Formula; Symmetry; Case; Theory; Remark; Result
BeCN2; Pc, monoclinic; -; r2SCAN; -; "ρ 2.84 g cm⁻³; E_hull (compound itself excluded from the hull) 115 meV atom⁻¹; cohesive energy 5.73 eV/atom"
BiGeS4; P-1, triclinic; -; r²SCAN+rVV10; -; "ρ 4.14 g cm⁻³; E_hull (compound itself excluded from the hull) 72 meV atom⁻¹; cohesive energy 3.47 eV/atom"
Co12Ni intermetallic; R-3, rhombohedral; -; r2SCAN; -; "maximum atomic magnetic moment μ_max 1.96 μ_B; magnetization 1.89 T; absolute value of the spin polarization at E_F 71 %; energy gain of the FM state over the most stable alternative spin configuration 236 meV per magnetic atom"
PtIn2Se5; I41/amd; -; r²SCAN+rVV10; -; calculated energy band gap 1.17 eV
SrTiCu intermetallic; P4mm, tetragonal; -; r2SCAN; -; mean atomic volume 27.2 Å³ per atom
Mn2GeSe5; P2_1/m, monoclinic; -; r²SCAN+rVV10; -; "ρ 5.47 g cm⁻³; E_hull (compound itself excluded from the hull) 49 meV atom⁻¹; cohesive energy 3.61 eV/atom; DOS at E_F 0.31 per eV per atom"
CuNi2O4 (copper nickel oxide); C2/c, monoclinic; -; r²SCAN+U; -; E_hull (compound itself excluded from the hull) 54 meV atom⁻¹
Co2C; Pnnm; -; r2SCAN; -; "elastic shear modulus 115 GPa; E 299 GPa"
Bi2Sb2PoTe2; R-3m; -; r²SCAN+rVV10; -; "ρ 7.88 g cm⁻³; E_hull (compound itself excluded from the hull) 22 meV atom⁻¹; cohesive energy 2.71 eV/atom; DOS at E_F 0.03 per eV per atom"
Sc2SbS7; C2, monoclinic; -; r²SCAN+rVV10; -; ΔH_f -1.11 eV/atom
Cd4Zn11Co2SnS18; P3m1, trigonal; -; HSE06; -; calculated energy band gap 1.84 eV
hexagonal Cr5Si3(0001) surface; P6_3/mcm, hexagonal; -; r2SCAN; -; surface energy per unit area 1.87 J/m2
ordered GeSe0.5S0.5(301) surface; P2_1/m, monoclinic; -; r²SCAN+rVV10; -; surface energy per unit area 0.33 J/m2
NaBaAlWO6; P42/mmc; (110) surface; r2SCAN; may be polar; surface energy per unit area 1.13 J/m2
Ba2Y2S5 (barium yttrium sulfide); P2_1/m, monoclinic; -; HSE06; -; ΔH_f -2.33 eV/atom
AgGeF3; R3m; -; r2SCAN; -; mean atomic volume 16.9 Å³ per atom